Compound & Theory & Remark & Grain boundary energy [J/m²] & Excess volume per area [Å] \\
\hline
the Σ31 (651)[-111] symmetric tilt grain boundary in bcc W & r2SCAN meta-GGA & this method missed its lab check & 2.353 & 0.26 \\